Computed values

Calculations on N2 substituting for Se in freestanding monolayer 2H-WSe2 with rev-vdW-DF2 yield a stable charge state at midgap Fermi level of 0.00 e. With dielectric-dependent range-separated hybrid r²SCAN, we obtain for P on Se's site in free-standing monolayer SnSe (puckered) a stable charge state at midgap Fermi level of -1 e, an upper end of the range of stable charges of 1 e and a stable charge state, min. of -1 e. With rev-vdW-DF2, we obtain for Ga on B's site in free-standing monolayer h-BN a stable charge state at midgap Fermi level of 0.00 e. With HSE06, we obtain for C_i (intralayer) in free-standing monolayer 2H-MoTe2 a stable charge state at midgap Fermi level of 0.00 e, an upper end of the range of stable charges of 1 e and a stable charge state, min. of 0.00 e. Calculations on an adatom of W on free-standing monolayer WS2 (2H) under 2% biaxial tension with rev-vdW-DF2 yield a stable charge state at midgap Fermi level of 0.00 e. With dielectric-dependent range-separated hybrid r²SCAN, we obtain for an adatom of Ti on free-standing monolayer 2H-MoS2 a stable charge state at midgap Fermi level of 0.00 e, an upper end of the range of stable charges of 2 e and a stable charge state, min. of 0.00 e. With dielectric-dependent range-separated hybrid r²SCAN, we obtain for an adatom of Se on the S face on free-standing monolayer WSSe (Janus 2H) (remark: a charge is only barely stable) a stable charge state at midgap Fermi level of 0.00 e, an upper end of the range of stable charges of 1 e and a stable charge state, min. of -1 e. With dielectric-dependent range-separated hybrid r²SCAN, we obtain for substitutional defect Se_Mo in an unsupported 2H-MoSe2 sheet one monolayer thick a stable charge state at midgap Fermi level of 0.00 e, an upper end of the range of stable charges of 1 e and a stable charge state, min. of -1 e. With r²SCAN+rVV10, we obtain for Sb on Sn's site in free-standing monolayer 1T-SnSe2 a stable charge state at midgap Fermi level of 0.00 e. With dielectric-dependent range-separated hybrid r²SCAN, we obtain for isolated H adatom on an unsupported InSe monolayer a stable charge state at midgap Fermi level of 1 e, an upper end of the range of stable charges of 1 e and a stable charge state, min. of -1 e. Calculations on isolated Al adatom on an unsupported GaSe monolayer with r²SCAN+rVV10 yield a stable charge state at midgap Fermi level of 1 e. With HSE06, we obtain for Se_S point defect in suspended monolayer 1T-PtS2 a stable charge state at midgap Fermi level of 0.00 e and an only stable charge state q of 0.00 e. Calculations on Mg_Ga point defect in suspended monolayer GaS with r²SCAN+rVV10 yield a stable charge state at midgap Fermi level of -1 e. Calculations on Ge on Ga's site in free-standing monolayer GaTe with dielectric-dependent range-separated hybrid r²SCAN yield a stable charge state at midgap Fermi level of 1 e, an upper end of the range of stable charges of 1 e and a stable charge state, min. of -1 e. With dielectric-dependent range-separated hybrid r²SCAN, we obtain for O2 on Se's site in free-standing monolayer 1T-PtSe2 a stable charge state at midgap Fermi level of 0.00 e, an upper end of the range of stable charges of 0.00 e and a stable charge state, min. of -1 e. With HSE06, we obtain for O_S point defect in suspended monolayer 1T-SnS2 a stable charge state at midgap Fermi level of 0.00 e and an only stable charge state q of 0.00 e. Calculations on OH-substituted 1T-HfSe2 single layer, OH on the Se sublattice, free-standing with HSE06 yield a stable charge state at midgap Fermi level of 1 e, an upper end of the range of stable charges of 1 e and a stable charge state, min. of -1 e. Calculations on MoSi2N4 (monolayer, freestanding) with O in place of one inner N atom with r²SCAN+rVV10 yield a stable charge state at midgap Fermi level of 1 e. With rev-vdW-DF2, we obtain for N atom adsorbed on the surface of a freestanding 1T-HfS2 monolayer (remark: a further charge may be stable) a stable charge state at midgap Fermi level of 0.00 e. Calculations on N_S point defect in suspended monolayer 1T-ZrS2 with rev-vdW-DF2 yield a stable charge state at midgap Fermi level of -1 e. Calculations on Ni substituting for Pd in freestanding pentagonal-structured monolayer PdSe2 with dielectric-dependent range-separated hybrid r²SCAN yield a stable charge state at midgap Fermi level of 0.00 e, an upper end of the range of stable charges of 0.00 e and a stable charge state, min. of -1 e. With HSE06, we obtain for a single Fe atom adsorbed on suspended single-layer black phosphorus a stable charge state at midgap Fermi level of 0.00 e, an upper end of the range of stable charges of 1 e and a stable charge state, min. of 0.00 e.